DFT results

KBaBiNbO6 (space group F-43m), (100) surface by DFT-r2SCAN -> surface energy 0.69 J/m²